{"formula": "Cl₄FePd", "sg": "No. 82", "xc": "r²SCAN+rVV10", "highest spin moment of any atom [μ_B]": 3.631}
{"formula": "CdCs₂F₆Ni", "sg": "No. 225", "xc": "r2SCAN meta-GGA", "remark": "not the ground state", "highest spin moment of any atom [μ_B]": 1.764}
{"formula": "Ge₁₁MoN₁₆", "sg": "No. 10", "xc": "MS0", "highest spin moment of any atom [μ_B]": 1.606}
{"formula": "CrNaSe₂", "sg": "No. 164", "xc": "r2SCAN meta-GGA", "highest spin moment of any atom [μ_B]": 3.082, "measured": "CrNaSe2 (R-3m): ordered moment = 2.36 μB (for Cr, powder neutron diffraction)"}
{"formula": "Pb2RuBiO6", "case": "(001) film, about 8 Å thick (on the ordered crystal's own axes), with Sr for the outermost Pb", "xc": "HISS", "highest spin moment of any atom [μ_B]": 1.765}
{"formula": "CNaNpO₅", "sg": "No. 31", "xc": "HISS", "highest spin moment of any atom [μ_B]": 1.570}
{"formula": "FeB4O7", "sg": "Cmcm", "xc": "r2SCAN meta-GGA", "highest spin moment of any atom [μ_B]": 3.510}
{"formula": "K₆MnTe₄", "sg": "No. 186", "xc": "r2SCAN meta-GGA", "highest spin moment of any atom [μ_B]": 4.520}
{"formula": "Ru2CoNi2Al3", "sg": "R3m", "case": "(11-20) surface, 10.2 Å film", "xc": "HSE06 hybrid DFT", "highest spin moment of any atom [μ_B]": 2.396}
{"formula": "Cu₂Ge₃O₈", "sg": "No. 12", "xc": "DFT (PBEsol)", "remark": "not the ground state", "highest spin moment of any atom [μ_B]": 0.626}
{"formula": "AcFeO₄Sr", "sg": "No. 107", "xc": "HSE12", "highest spin moment of any atom [μ_B]": 4.164}
{"formula": "(112̄0) lanthanum cobalt manganese oxide surface", "sg": "No. 148", "case": "8.2 Å thick film", "xc": "r2SCAN meta-GGA", "highest spin moment of any atom [μ_B]": 2.736}